formula & space group & case & theory & remark & result \\
\hline
Zr(10$\bar{1}$0) on AlGaN$_{2}$(010) [wurtzite (10-10)] & - & - & r2SCAN+rVV10 with HSE06 band edges & this method failed a lab check: a barrier's change between two metals on one substrate & electron barrier 1.98 eV; hole barrier 2.41 eV \\
ZnGa2GeP4 & I-42m & (105) surface & r²SCAN & may be polar & surface energy 0.98 J/m² \\